Relaxed structures from a DFT study of CH3 adsorbed on Ru(0001) precovered with 5.9 CO per nm²

They can include metastable forms and reference structures, such as a clean host or a free molecule. Learned potentials proposed many of the starting structures, and made any amorphous part.

A slab (C7H3O6Ru64), relaxed in rev-vdW-DF2 with the first 32 atoms held:
80
Lattice="10.8425 0 0 -5.4212 9.3898 0 0 0 22.5" pbc="T T F"
Ru 0 1.565 6
Ru 2.711 1.565 6
Ru 5.421 1.565 6
Ru 8.132 1.565 6
Ru -1.355 3.912 6
Ru 1.355 3.912 6
Ru 4.066 3.912 6
Ru 6.777 3.912 6
Ru -2.711 6.26 6
Ru 0 6.26 6
Ru 2.711 6.26 6
Ru 5.421 6.26 6
Ru -4.066 8.607 6
Ru -1.355 8.607 6
Ru 1.355 8.607 6
Ru 4.066 8.607 6
Ru 1.355 0.783 8.138
Ru 4.066 0.783 8.138
Ru 6.777 0.783 8.138
Ru 9.487 0.783 8.138
Ru 0 3.13 8.138
Ru 2.711 3.13 8.138
Ru 5.421 3.13 8.138
Ru 8.132 3.13 8.138
Ru -1.355 5.477 8.138
Ru 1.355 5.477 8.138
Ru 4.066 5.477 8.138
Ru 6.777 5.477 8.138
Ru -2.711 7.825 8.138
Ru 0 7.825 8.138
Ru 2.711 7.825 8.138
Ru 5.421 7.825 8.138
Ru 0.001 1.56 10.256
Ru 2.716 1.57 10.262
Ru 5.42 1.554 10.264
Ru 8.15 1.573 10.266
Ru -1.364 3.916 10.261
Ru 1.378 3.912 10.251
Ru 4.082 3.906 10.262
Ru 6.78 3.892 10.25
Ru 0.007 6.239 10.259
Ru -2.69 6.265 10.259
Ru 2.701 6.262 10.267
Ru 5.426 6.263 10.258
Ru -4.058 8.586 10.267
Ru -1.358 8.617 10.251
Ru 1.366 8.6 10.257
Ru 4.072 8.603 10.26
Ru 4.071 0.801 12.313
Ru 9.489 0.758 12.349
Ru 2.728 3.114 12.313
Ru 5.406 3.121 12.315
Ru 8.139 3.143 12.315
Ru -1.356 5.475 12.311
Ru 1.345 5.474 12.316
Ru -2.697 7.817 12.315
Ru 2.734 7.833 12.347
Ru 1.391 0.771 12.424
Ru 6.773 0.814 12.426
Ru -0.008 3.152 12.433
Ru 4.042 5.449 12.425
Ru 6.805 5.474 12.432
Ru -0.013 7.799 12.436
Ru 5.403 7.835 12.352
C 4.069 8.606 14.05
C 1.661 0.648 14.29
C 6.73 1.118 14.291
C -0.155 3.328 14.311
C 3.77 5.284 14.288
C 6.995 5.497 14.313
C -0.112 7.613 14.315
H 9.506 0.249 14.489
H 3.164 8.108 14.488
H 4.951 8.075 14.495
O 1.798 0.572 15.439
O 6.721 1.284 15.439
O 3.616 5.207 15.435
O -0.244 3.417 15.463
O 7.097 5.521 15.467
O -0.158 7.507 15.468

A slab (C7H3O6Ru64), relaxed in rev-vdW-DF2 with the first 32 atoms held:
80
Lattice="10.8425 0 0 -5.4212 9.3898 0 0 0 22.5" pbc="T T F"
Ru 0 1.565 6
Ru 2.711 1.565 6
Ru 5.421 1.565 6
Ru 8.132 1.565 6
Ru -1.355 3.912 6
Ru 1.355 3.912 6
Ru 4.066 3.912 6
Ru 6.777 3.912 6
Ru -2.711 6.26 6
Ru 0 6.26 6
Ru 2.711 6.26 6
Ru 5.421 6.26 6
Ru -4.066 8.607 6
Ru -1.355 8.607 6
Ru 1.355 8.607 6
Ru 4.066 8.607 6
Ru 1.355 0.783 8.138
Ru 4.066 0.783 8.138
Ru 6.777 0.783 8.138
Ru 9.487 0.783 8.138
Ru 0 3.13 8.138
Ru 2.711 3.13 8.138
Ru 5.421 3.13 8.138
Ru 8.132 3.13 8.138
Ru -1.355 5.477 8.138
Ru 1.355 5.477 8.138
Ru 4.066 5.477 8.138
Ru 6.777 5.477 8.138
Ru -2.711 7.825 8.138
Ru 0 7.825 8.138
Ru 2.711 7.825 8.138
Ru 5.421 7.825 8.138
Ru 4.067 3.914 10.247
Ru 6.791 3.91 10.247
Ru 5.427 1.549 10.259
Ru 0.005 1.559 10.253
Ru 2.727 1.575 10.264
Ru 8.131 1.577 10.267
Ru -1.366 3.901 10.286
Ru 1.377 3.901 10.283
Ru -2.695 6.272 10.259
Ru 0.005 6.253 10.268
Ru 2.707 6.271 10.264
Ru 5.427 6.256 10.256
Ru -4.068 8.591 10.26
Ru -1.367 8.607 10.259
Ru 1.382 8.609 10.256
Ru 4.082 8.591 10.26
Ru 4.066 0.776 12.309
Ru 6.779 0.78 12.309
Ru 2.737 3.12 12.324
Ru 8.111 3.118 12.326
Ru 0.005 3.167 12.335
Ru -1.319 5.454 12.348
Ru 1.321 5.455 12.345
Ru -2.704 7.843 12.32
Ru 2.709 7.838 12.321
Ru 5.428 7.835 12.321
Ru 1.385 0.78 12.433
Ru 9.462 0.778 12.434
Ru 5.424 3.092 12.432
Ru 4.038 5.503 12.42
Ru 6.812 5.503 12.423
Ru 0.007 7.857 12.445
C -0.004 4.67 14.066
C 1.578 0.815 14.314
C 9.214 0.825 14.309
C 5.416 2.821 14.306
C 3.769 5.683 14.284
C 7.018 5.683 14.295
C -0.013 8.003 14.324
H -0.005 3.634 14.496
H -0.9 5.179 14.508
H 0.882 5.183 14.519
O 3.613 5.776 15.43
O 7.141 5.782 15.443
O 1.686 0.849 15.467
O 9.073 0.865 15.459
O 5.412 2.672 15.455
O -0.024 8.065 15.482

A slab (C7H3O6Ru64), relaxed in rev-vdW-DF2 with the first 32 atoms held:
80
Lattice="10.8425 0 0 -5.4212 9.3898 0 0 0 22.5" pbc="T T F"
Ru 0 1.565 6
Ru 2.711 1.565 6
Ru 5.421 1.565 6
Ru 8.132 1.565 6
Ru -1.355 3.912 6
Ru 1.355 3.912 6
Ru 4.066 3.912 6
Ru 6.777 3.912 6
Ru -2.711 6.26 6
Ru 0 6.26 6
Ru 2.711 6.26 6
Ru 5.421 6.26 6
Ru -4.066 8.607 6
Ru -1.355 8.607 6
Ru 1.355 8.607 6
Ru 4.066 8.607 6
Ru 1.355 0.783 8.138
Ru 4.066 0.783 8.138
Ru 6.777 0.783 8.138
Ru 9.487 0.783 8.138
Ru 0 3.13 8.138
Ru 2.711 3.13 8.138
Ru 5.421 3.13 8.138
Ru 8.132 3.13 8.138
Ru -1.355 5.477 8.138
Ru 1.355 5.477 8.138
Ru 4.066 5.477 8.138
Ru 6.777 5.477 8.138
Ru -2.711 7.825 8.138
Ru 0 7.825 8.138
Ru 2.711 7.825 8.138
Ru 5.421 7.825 8.138
Ru 2.717 1.543 10.26
Ru 0.008 1.576 10.279
Ru 5.423 1.578 10.257
Ru 8.145 1.561 10.255
Ru -1.331 3.914 10.263
Ru 1.362 3.907 10.253
Ru 4.073 3.906 10.251
Ru 6.766 3.904 10.259
Ru -2.703 6.235 10.255
Ru -0.007 6.263 10.266
Ru 2.717 6.255 10.257
Ru 5.447 6.263 10.262
Ru -4.069 8.607 10.265
Ru -1.332 8.612 10.256
Ru 1.364 8.586 10.265
Ru 4.066 8.6 10.261
Ru 1.356 0.783 12.313
Ru 4.071 0.772 12.311
Ru -0.001 3.116 12.323
Ru 5.429 3.122 12.317
Ru -1.359 5.489 12.316
Ru 6.794 5.473 12.311
Ru -0.01 7.815 12.313
Ru 5.402 7.84 12.348
Ru 6.748 0.774 12.427
Ru 9.509 0.76 12.353
Ru 2.711 3.07 12.435
Ru 8.148 3.151 12.436
Ru 1.324 5.488 12.426
Ru 4.109 5.463 12.412
Ru -2.698 7.82 12.438
Ru 2.738 7.836 12.354
C 4.087 8.632 14.061
C 6.459 0.657 14.291
C 2.64 2.716 14.294
C 8.248 3.337 14.316
C 4.384 5.372 14.281
C 1.093 5.639 14.297
C -2.707 7.861 14.326
H 9.502 0.29 14.471
H 3.198 8.126 14.515
H 4.984 8.142 14.517
O 6.314 0.583 15.439
O 2.594 2.518 15.435
O 4.536 5.34 15.429
O 0.977 5.728 15.447
O 8.309 3.436 15.469
O -2.729 7.891 15.485

A slab (C7H3O6Ru64), relaxed in rev-vdW-DF2 with the first 32 atoms held:
80
Lattice="10.8425 0 0 -5.4212 9.3898 0 0 0 22.5" pbc="T T F"
Ru 0 1.565 6
Ru 2.711 1.565 6
Ru 5.421 1.565 6
Ru 8.132 1.565 6
Ru -1.355 3.912 6
Ru 1.355 3.912 6
Ru 4.066 3.912 6
Ru 6.777 3.912 6
Ru -2.711 6.26 6
Ru 0 6.26 6
Ru 2.711 6.26 6
Ru 5.421 6.26 6
Ru -4.066 8.607 6
Ru -1.355 8.607 6
Ru 1.355 8.607 6
Ru 4.066 8.607 6
Ru 1.355 0.783 8.138
Ru 4.066 0.783 8.138
Ru 6.777 0.783 8.138
Ru 9.487 0.783 8.138
Ru 0 3.13 8.138
Ru 2.711 3.13 8.138
Ru 5.421 3.13 8.138
Ru 8.132 3.13 8.138
Ru -1.355 5.477 8.138
Ru 1.355 5.477 8.138
Ru 4.066 5.477 8.138
Ru 6.777 5.477 8.138
Ru -2.711 7.825 8.138
Ru 0 7.825 8.138
Ru 2.711 7.825 8.138
Ru 5.421 7.825 8.138
Ru 5.428 1.543 10.256
Ru 0.008 1.562 10.254
Ru 2.733 1.571 10.259
Ru 8.126 1.57 10.267
Ru -1.345 3.89 10.263
Ru 1.35 3.9 10.279
Ru 4.064 3.915 10.265
Ru 6.801 3.918 10.255
Ru 5.431 6.237 10.262
Ru -2.709 6.274 10.259
Ru 0.01 6.251 10.255
Ru 2.716 6.264 10.261
Ru -4.057 8.605 10.251
Ru -1.366 8.6 10.258
Ru 1.378 8.61 10.265
Ru 4.074 8.605 10.256
Ru 4.076 0.783 12.311
Ru 6.779 0.797 12.313
Ru 0.009 3.138 12.323
Ru 2.71 3.128 12.312
Ru 8.12 3.128 12.316
Ru 4.043 5.487 12.348
Ru 6.789 5.465 12.311
Ru -2.7 7.823 12.318
Ru 1.405 0.813 12.435
Ru 9.46 0.804 12.426
Ru 5.431 3.122 12.438
Ru -1.366 5.454 12.436
Ru 1.385 5.47 12.353
Ru 2.714 7.795 12.354
Ru 5.455 7.795 12.412
Ru -0.007 7.854 12.427
C 2.699 6.228 14.061
C 9.174 0.914 14.293
C 1.638 1.065 14.297
C 5.393 3.113 14.327
C -1.474 5.287 14.317
C 5.661 7.609 14.283
C -0.043 8.17 14.29
H 1.788 5.708 14.469
H 3.571 5.695 14.517
H 2.693 7.25 14.518
O 9.013 0.958 15.44
O 1.763 1.215 15.44
O 5.757 7.497 15.432
O -0.045 8.337 15.437
O 5.357 3.118 15.485
O -1.527 5.192 15.471

A slab (C7H3O6Ru64), relaxed in rev-vdW-DF2 with the first 32 atoms held:
80
Lattice="10.8425 0 0 -5.4212 9.3898 0 0 0 22.5" pbc="T T F"
Ru 0 1.565 6
Ru 2.711 1.565 6
Ru 5.421 1.565 6
Ru 8.132 1.565 6
Ru -1.355 3.912 6
Ru 1.355 3.912 6
Ru 4.066 3.912 6
Ru 6.777 3.912 6
Ru -2.711 6.26 6
Ru 0 6.26 6
Ru 2.711 6.26 6
Ru 5.421 6.26 6
Ru -4.066 8.607 6
Ru -1.355 8.607 6
Ru 1.355 8.607 6
Ru 4.066 8.607 6
Ru 1.355 0.783 8.138
Ru 4.066 0.783 8.138
Ru 6.777 0.783 8.138
Ru 9.487 0.783 8.138
Ru 0 3.13 8.138
Ru 2.711 3.13 8.138
Ru 5.421 3.13 8.138
Ru 8.132 3.13 8.138
Ru -1.355 5.477 8.138
Ru 1.355 5.477 8.138
Ru 4.066 5.477 8.138
Ru 6.777 5.477 8.138
Ru -2.711 7.825 8.138
Ru 0 7.825 8.138
Ru 2.711 7.825 8.138
Ru 5.421 7.825 8.138
Ru 5.427 1.56 10.25
Ru -4.057 8.587 10.245
Ru -0.01 1.566 10.261
Ru 2.732 1.565 10.255
Ru 8.14 1.562 10.261
Ru -1.336 3.916 10.255
Ru 1.36 3.887 10.26
Ru 4.067 3.919 10.261
Ru 6.783 3.896 10.252
Ru -2.698 6.249 10.266
Ru 5.424 6.248 10.266
Ru -0.001 6.257 10.267
Ru 2.72 6.255 10.269
Ru -1.35 8.614 10.28
Ru 1.361 8.583 10.256
Ru 4.077 8.611 10.257
Ru 9.498 0.745 12.35
Ru 4.057 0.757 12.315
Ru 0.008 3.129 12.316
Ru 2.706 3.133 12.309
Ru -1.347 5.496 12.32
Ru 4.061 5.464 12.313
Ru -2.672 7.834 12.314
Ru -0.031 7.801 12.316
Ru 2.748 7.825 12.342
Ru 5.398 7.839 12.342
Ru 6.753 0.739 12.415
Ru 1.382 0.79 12.434
Ru 5.38 3.134 12.432
Ru 8.174 3.129 12.422
Ru 1.354 5.457 12.44
Ru 6.788 5.499 12.426
C 4.09 8.576 14.065
C 6.515 0.482 14.274
C 1.508 0.91 14.314
C 8.425 3.081 14.296
C 5.012 3.239 14.287
C 1.361 5.462 14.329
C 6.831 5.863 14.281
H 9.487 0.211 14.515
H 3.197 8.04 14.483
H 4.979 8.072 14.519
O 6.403 0.33 15.418
O 8.564 3.039 15.446
O 4.808 3.302 15.426
O 6.846 6.082 15.419
O 1.56 0.972 15.47
O 1.378 5.479 15.487
